Computed values

Formula; Symmetry; Theory; ΔEf [eV atom⁻¹]
cubic W6AlGe; Pm-3, No. 200; DFT-r2SCAN; 0.03
hexagonal Ca2PtGa3; P63/mmc, No. 194; DFT-r2SCAN; -0.78
monoclinic Ti3Fe4As4; Pm, No. 6; DFT-r2SCAN; -0.56
rhombohedral Hf2VAl3; R-3m, No. 166; DFT-r2SCAN; -0.49